Relaxed structures from a DFT study of Ga at the Σ11 (332)[1-10] symmetric tilt grain boundary in bcc Mo

They can include metastable forms and reference structures, such as a clean host or a free molecule. Learned potentials proposed many of the starting structures, and made any amorphous part.

A periodic cell (GaMo151), relaxed in r2SCAN with the first 24 atoms held:
152
Lattice="8.9117 5.225 0 -8.9117 5.225 0 0 0 25.9668" pbc="T T T"
Mo 0 1.098 0.653
Mo -4.456 6.323 0.653
Mo 0 6.323 0.653
Mo 4.456 6.323 0.653
Mo -6.684 4.911 0.96
Mo -2.228 4.911 0.96
Mo 2.228 4.911 0.96
Mo 6.684 4.911 0.96
Mo -4.456 3.46 1.868
Mo 0 3.46 1.868
Mo 4.456 3.46 1.868
Mo 0 8.685 1.868
Mo 0 0.848 24.099
Mo -4.456 6.073 24.099
Mo 0 6.073 24.099
Mo 4.456 6.073 24.099
Mo -2.228 2.299 25.007
Mo 2.228 2.299 25.007
Mo -2.228 7.524 25.007
Mo 2.228 7.524 25.007
Mo -4.456 3.711 25.314
Mo 0 3.711 25.314
Mo 4.456 3.711 25.314
Mo 0 8.936 25.314
Mo -2.229 2.034 2.457
Mo 2.228 2.036 2.463
Mo -2.229 7.26 2.461
Mo 2.228 7.259 2.458
Mo -4.456 5.815 3.15
Mo -0.001 0.59 3.15
Mo 0.002 5.815 3.15
Mo 4.456 5.812 3.152
Mo -6.685 4.408 3.784
Mo -2.226 4.408 3.785
Mo 2.226 4.408 3.788
Mo 6.687 4.408 3.788
Mo -4.455 2.975 4.497
Mo 0 2.976 4.497
Mo 4.458 2.978 4.493
Mo 0.001 8.201 4.496
Mo -2.227 1.56 5.144
Mo 2.227 1.555 5.138
Mo -2.221 6.781 5.138
Mo 2.234 6.785 5.145
Mo 0.013 0.13 5.834
Mo -4.453 5.344 5.811
Mo 4.458 5.348 5.819
Mo -0.008 5.355 5.833
Mo -6.687 3.927 6.488
Mo -2.218 3.929 6.489
Mo 2.229 3.933 6.486
Mo 6.691 3.934 6.487
Mo -4.452 7.729 7.111
Mo -0.001 2.498 7.167
Mo 0.011 7.724 7.166
Mo 4.462 7.71 7.173
Mo 2.231 6.311 7.84
Mo 6.689 6.312 7.841
Mo -6.648 6.316 7.875
Mo -2.255 6.316 7.873
Mo -4.45 4.84 8.461
Mo 4.462 4.832 8.514
Mo 0.011 4.875 8.494
Mo 0.002 10.1 8.493
Mo -2.217 3.447 9.199
Mo 2.198 3.477 9.188
Mo -2.186 8.702 9.189
Mo 2.231 8.671 9.198
Ga -4.45 7.246 9.747
Mo 0.001 2.043 9.842
Mo 0.011 7.268 9.841
Mo 4.461 7.269 9.837
Mo -6.701 5.824 10.537
Mo -2.195 5.824 10.536
Mo 2.235 5.832 10.529
Mo 6.693 5.83 10.528
Mo -4.447 4.442 11.091
Mo 0.006 4.41 11.129
Mo 4.462 4.412 11.124
Mo 0.01 9.633 11.13
Mo -2.222 2.956 11.998
Mo 2.247 2.951 11.976
Mo -2.237 8.178 11.973
Mo 2.231 8.177 11.997
Mo 0.004 1.545 12.346
Mo 0.008 6.769 12.347
Mo 4.463 6.779 12.326
Mo -4.448 6.739 12.354
Mo -4.461 4.126 13.618
Mo 0.003 4.11 13.638
Mo 4.454 4.123 13.622
Mo -0.007 9.336 13.639
Mo -6.684 5.526 13.927
Mo -2.231 5.523 13.925
Mo 2.229 5.526 13.925
Mo 6.681 5.525 13.926
Mo -0.002 1.74 14.868
Mo -4.46 6.971 14.86
Mo -0.006 6.965 14.868
Mo 4.452 6.977 14.856
Mo -2.233 3.182 15.43
Mo 2.229 3.181 15.43
Mo -2.233 8.405 15.43
Mo 2.227 8.407 15.431
Mo -4.458 4.629 16.127
Mo 0 4.626 16.134
Mo 4.454 4.63 16.125
Mo -0.003 9.851 16.134
Mo -6.686 6.037 16.767
Mo -2.233 6.037 16.767
Mo 2.225 6.037 16.766
Mo 6.68 6.036 16.766
Mo -0.001 2.245 17.477
Mo -4.458 7.471 17.477
Mo -0.001 7.469 17.477
Mo 4.455 7.469 17.474
Mo -2.232 3.668 18.122
Mo 2.226 3.668 18.123
Mo -2.232 8.893 18.123
Mo 2.226 8.893 18.122
Mo -4.457 5.097 18.802
Mo -0.001 5.097 18.802
Mo 4.455 5.098 18.8
Mo -0.002 10.322 18.802
Mo -6.686 6.524 19.475
Mo -2.229 6.523 19.475
Mo 2.226 6.524 19.474
Mo 6.682 6.524 19.474
Mo -4.458 2.726 20.147
Mo -0.002 2.726 20.147
Mo 4.454 2.726 20.145
Mo -0.002 7.951 20.147
Mo -6.685 4.155 20.823
Mo -2.229 4.156 20.825
Mo 2.228 4.155 20.823
Mo 6.683 4.155 20.823
Mo -0.003 0.355 21.474
Mo -4.458 5.579 21.474
Mo -0.001 5.58 21.474
Mo 4.453 5.579 21.473
Mo -2.228 1.786 22.181
Mo 2.228 1.787 22.181
Mo -2.228 7.012 22.181
Mo 2.228 7.011 22.181
Mo -4.458 3.196 22.817
Mo -0.002 3.196 22.817
Mo 4.455 3.196 22.817
Mo -0.001 8.421 22.817
Mo -6.684 4.642 23.513
Mo -2.229 4.642 23.513
Mo 2.228 4.642 23.513
Mo 6.683 4.642 23.514

A slab (GaMo151), relaxed in r2SCAN with the first 24 atoms held:
152
Lattice="8.9117 5.225 0 -8.9117 5.225 0 0 0 37.54" pbc="T T F"
Mo -0.002 0.821 16.909
Mo -4.458 6.046 16.909
Mo -0.002 6.046 16.909
Mo 4.454 6.046 16.909
Mo -2.23 2.281 17.808
Mo 2.226 2.281 17.808
Mo -2.23 7.506 17.808
Mo 2.226 7.506 17.808
Mo -4.458 3.699 18.123
Mo -0.002 3.699 18.123
Mo 4.454 3.699 18.123
Mo -0.002 8.924 18.123
Mo -0.002 1.111 19.419
Mo -4.458 6.336 19.419
Mo -0.002 6.336 19.419
Mo 4.454 6.336 19.419
Mo -6.686 4.928 19.713
Mo -2.23 4.928 19.713
Mo 2.226 4.928 19.713
Mo 6.682 4.928 19.713
Mo -4.458 3.476 20.641
Mo -0.002 3.476 20.641
Mo 4.454 3.476 20.641
Mo -0.002 8.701 20.641
Mo -4.458 4.201 6.487
Mo -0.002 4.2 6.487
Mo 4.454 4.2 6.487
Mo -0.002 9.425 6.487
Mo -6.687 5.542 7.046
Mo -2.231 5.542 7.046
Mo 2.225 5.542 7.046
Mo 6.681 5.542 7.046
Mo -0.002 1.808 7.62
Mo -4.458 7.034 7.62
Mo -0.002 7.033 7.62
Mo 4.454 7.034 7.62
Mo -2.228 3.156 8.18
Mo 2.228 3.156 8.18
Mo -2.228 8.381 8.18
Mo 2.228 8.381 8.18
Mo -4.457 4.623 8.91
Mo -0.001 4.623 8.91
Mo 4.455 4.623 8.91
Mo -0.001 9.848 8.91
Mo -6.685 6.011 9.569
Mo -2.229 6.011 9.569
Mo 2.226 6.011 9.569
Mo 6.682 6.011 9.569
Mo 0 2.245 10.252
Mo -4.456 7.47 10.252
Mo 0 7.47 10.252
Mo 4.456 7.47 10.252
Mo -2.231 3.655 10.927
Mo 2.225 3.655 10.927
Mo -2.231 8.88 10.927
Mo 2.225 8.88 10.927
Mo -4.457 5.085 11.63
Mo -0.001 5.085 11.63
Mo 4.455 5.085 11.63
Mo -0.001 10.31 11.63
Mo -6.686 6.517 12.287
Mo -2.231 6.517 12.287
Mo 2.226 6.517 12.287
Mo 6.681 6.517 12.287
Mo -4.459 2.721 12.956
Mo -0.003 2.72 12.956
Mo 4.453 2.72 12.955
Mo -0.003 7.945 12.956
Mo -6.686 4.14 13.64
Mo -2.23 4.14 13.64
Mo 2.226 4.139 13.64
Mo 6.682 4.139 13.64
Mo -0.003 0.336 14.276
Mo -4.459 5.561 14.276
Mo -0.003 5.561 14.276
Mo 4.453 5.561 14.277
Mo -2.23 1.766 14.979
Mo 2.225 1.766 14.979
Mo -2.23 6.991 14.979
Mo 2.225 6.991 14.979
Mo -4.459 3.174 15.62
Mo -0.003 3.174 15.62
Mo 4.453 3.174 15.621
Mo -0.003 8.399 15.62
Mo -6.687 4.621 16.31
Mo -2.231 4.622 16.31
Mo 2.225 4.622 16.31
Mo 6.681 4.621 16.31
Mo -2.231 2.043 21.227
Mo 2.223 2.043 21.221
Mo -2.229 7.268 21.219
Mo 2.225 7.269 21.227
Mo -0.001 0.598 21.923
Mo -4.46 5.82 21.921
Mo -0.005 5.823 21.923
Mo 4.452 5.823 21.917
Mo -6.687 4.414 22.561
Mo -2.23 4.414 22.561
Mo 2.226 4.412 22.56
Mo 6.683 4.412 22.561
Mo -4.458 2.98 23.266
Mo -0.003 2.981 23.262
Mo 4.454 2.983 23.252
Mo -0.004 8.207 23.262
Mo -2.232 1.56 23.897
Mo 2.233 1.563 23.906
Mo -2.236 6.786 23.906
Mo 2.228 6.785 23.898
Mo 0 0.141 24.582
Mo -4.459 5.364 24.587
Mo -0.001 5.366 24.584
Mo 4.454 5.358 24.587
Mo -6.687 3.933 25.251
Mo -2.228 3.935 25.252
Mo 2.224 3.933 25.254
Mo 6.683 3.933 25.256
Mo -0.002 2.502 25.906
Mo -4.456 7.73 25.931
Mo -0.001 7.729 25.905
Mo 4.457 7.733 25.918
Mo -6.689 6.291 26.615
Mo -2.225 6.292 26.614
Mo 2.229 6.299 26.614
Mo 6.682 6.299 26.611
Mo -4.456 4.878 27.284
Mo -0.005 4.889 27.298
Mo 4.455 4.884 27.289
Mo 0.009 10.113 27.298
Mo -2.224 3.433 27.972
Mo 2.212 3.431 27.972
Mo -2.21 8.658 27.971
Mo 2.223 8.656 27.97
Mo -4.454 7.275 28.528
Mo -0.002 2.03 28.619
Mo 4.458 7.242 28.633
Mo 0.001 7.254 28.619
Mo -6.617 5.834 29.405
Mo -2.292 5.834 29.403
Mo 2.243 5.803 29.356
Mo 6.671 5.802 29.352
Mo -4.457 4.406 29.91
Mo 4.457 4.395 29.931
Mo 0.002 4.465 29.911
Mo -0.003 9.69 29.911
Mo -2.212 2.968 30.491
Mo 2.152 2.988 30.491
Mo -2.152 8.214 30.492
Mo 2.211 8.19 30.488
Mo -0.028 1.617 31.046
Mo 0.018 6.844 31.047
Mo 4.456 6.835 31.049
Ga -4.456 6.853 31.119

A slab (GaMo151), relaxed in r2SCAN with the first 24 atoms held:
152
Lattice="8.9117 5.225 0 -8.9117 5.225 0 0 0 37.54" pbc="T T F"
Mo -0.002 0.821 16.909
Mo -4.458 6.046 16.909
Mo -0.002 6.046 16.909
Mo 4.454 6.046 16.909
Mo -2.23 2.281 17.808
Mo 2.226 2.281 17.808
Mo -2.23 7.506 17.808
Mo 2.226 7.506 17.808
Mo -4.458 3.699 18.123
Mo -0.002 3.699 18.123
Mo 4.454 3.699 18.123
Mo -0.002 8.924 18.123
Mo -0.002 1.111 19.419
Mo -4.458 6.336 19.419
Mo -0.002 6.336 19.419
Mo 4.454 6.336 19.419
Mo -6.686 4.928 19.713
Mo -2.23 4.928 19.713
Mo 2.226 4.928 19.713
Mo 6.682 4.928 19.713
Mo -4.458 3.476 20.641
Mo -0.002 3.476 20.641
Mo 4.454 3.476 20.641
Mo -0.002 8.701 20.641
Mo -4.458 4.201 6.487
Mo -0.002 4.201 6.487
Mo 4.454 4.201 6.487
Mo -0.002 9.426 6.487
Mo -6.686 5.543 7.046
Mo -2.23 5.543 7.046
Mo 2.225 5.543 7.046
Mo 6.681 5.543 7.046
Mo -0.002 1.809 7.62
Mo -4.458 7.034 7.62
Mo -0.002 7.034 7.62
Mo 4.454 7.034 7.62
Mo -2.228 3.157 8.18
Mo 2.228 3.157 8.18
Mo -2.228 8.382 8.18
Mo 2.228 8.382 8.18
Mo -4.457 4.623 8.91
Mo -0.001 4.623 8.91
Mo 4.455 4.623 8.91
Mo -0.001 9.848 8.91
Mo -6.685 6.012 9.569
Mo -2.229 6.012 9.569
Mo 2.227 6.012 9.569
Mo 6.683 6.012 9.569
Mo 0 2.245 10.252
Mo -4.456 7.47 10.252
Mo 0 7.47 10.252
Mo 4.456 7.47 10.252
Mo -2.23 3.656 10.927
Mo 2.225 3.655 10.927
Mo -2.23 8.88 10.927
Mo 2.225 8.88 10.927
Mo -4.457 5.085 11.63
Mo -0.001 5.085 11.63
Mo 4.455 5.085 11.63
Mo -0.001 10.31 11.63
Mo -6.686 6.517 12.287
Mo -2.23 6.517 12.287
Mo 2.226 6.517 12.287
Mo 6.681 6.517 12.287
Mo -4.458 2.721 12.956
Mo -0.003 2.72 12.956
Mo 4.453 2.721 12.956
Mo -0.003 7.946 12.956
Mo -6.685 4.139 13.64
Mo -2.23 4.139 13.64
Mo 2.226 4.139 13.64
Mo 6.682 4.14 13.64
Mo -0.003 0.336 14.276
Mo -4.459 5.561 14.276
Mo -0.003 5.561 14.276
Mo 4.453 5.561 14.276
Mo -2.23 1.766 14.979
Mo 2.225 1.766 14.979
Mo -2.23 6.991 14.979
Mo 2.226 6.991 14.979
Mo -4.459 3.174 15.62
Mo -0.003 3.174 15.62
Mo 4.453 3.174 15.619
Mo -0.003 8.399 15.619
Mo -6.687 4.621 16.311
Mo -2.231 4.622 16.311
Mo 2.225 4.621 16.311
Mo 6.681 4.621 16.311
Mo -2.231 2.047 21.222
Mo 2.224 2.046 21.23
Mo -2.231 7.268 21.227
Mo 2.225 7.27 21.231
Mo -0.004 0.598 21.921
Mo -4.46 5.822 21.921
Mo -0.002 5.823 21.921
Mo 4.453 5.823 21.92
Mo -6.686 4.415 22.559
Mo -2.229 4.413 22.562
Mo 2.224 4.414 22.561
Mo 6.682 4.417 22.551
Mo -4.457 2.983 23.265
Mo -0.006 2.984 23.266
Mo 4.456 2.986 23.27
Mo -0.007 8.211 23.27
Mo -2.23 1.559 23.902
Mo 2.223 1.564 23.9
Mo -2.23 6.788 23.9
Mo 2.23 6.789 23.901
Mo 0 0.14 24.584
Mo -4.461 5.365 24.584
Mo -0.001 5.365 24.586
Mo 4.451 5.365 24.584
Mo -6.684 3.937 25.253
Mo -2.231 3.942 25.261
Mo 2.221 3.937 25.253
Mo 6.681 3.935 25.262
Mo -0.006 2.506 25.917
Mo -4.463 7.723 25.902
Mo 0.005 7.724 25.902
Mo 4.46 7.732 25.919
Mo -6.682 6.298 26.619
Mo -2.231 6.298 26.601
Mo 2.221 6.299 26.619
Mo 6.682 6.303 26.612
Mo -4.455 4.884 27.298
Mo -0.003 4.885 27.299
Mo 4.448 4.886 27.284
Mo 0.007 10.111 27.285
Mo -2.229 8.675 27.889
Mo -2.229 3.429 27.979
Mo 2.224 3.426 27.972
Mo 2.229 8.65 27.973
Mo -0.01 2.028 28.634
Mo -4.414 7.277 28.635
Mo -0.047 7.277 28.636
Mo 4.464 7.252 28.634
Mo 6.683 5.754 29.339
Mo -6.671 5.804 29.356
Mo -2.231 5.771 29.368
Mo 2.214 5.804 29.355
Mo 4.438 4.428 29.905
Mo -4.461 4.452 29.935
Mo 0.003 4.453 29.935
Mo 0.015 9.655 29.909
Mo 2.228 2.943 30.495
Mo -2.233 2.952 30.508
Mo 2.223 8.165 30.492
Ga -2.229 8.29 30.631
Mo -0.014 1.604 31.048
Mo -4.497 6.849 31.038
Mo 0.035 6.845 31.038
Mo 4.464 6.828 31.048
